* C₁₈H₁₀S₄ in P1̄, no. 2, at 8 GPa: r2SCAN+rVV10 effective mass of electrons 0.51 m_0
* Mg14Si5O24 in Pbam, +1% biaxial strain in the (001) plane: DFT (PBEsol) (remark: without LO-TO splitting) ω_max(Γ) 1004 cm-1
* C₆H₆IP in P2₁/m, no. 11, -0.8% uniaxial strain along [010]: optB88-vdW hole conductivity effective mass (directional harmonic mean) 2.538 m_0
* In2SnF4 in I4/mmm, on the lattice of In2PbF4: hybrid DFT (HSE06) calculated smallest direct gap 2.839 eV, median photon energy hν for optical transitions 4.723 eV